Simulation summary

formula & space group & case & theory & calculated widest band gap in the vicinity of the Fermi level [eV] & calculated electronic gap between occupied and empty levels [eV] \\
\hline
Sc4In2AlN7 & Imm2 & neutral N vacancy (site 2 of 7), 28-atom cell & HSE & 1.536 & 0.000 \\